formula	space group	case	functional	ΔEf [eV atom⁻¹]
Ta2Mo3B4	P-4m2, No. 115	NM calculation	PBE	-0.59
Ba2ThSb4	C2/m, No. 12	-	r2SCAN	-1.00